Computed values

orthorhombic SiS2 [Ibam] | DD-PBE0 | theoretical band gap 5.00 eV
GaBAsSb [Pmm2] | DFT-LDA | formation energy 0.18 eV/atom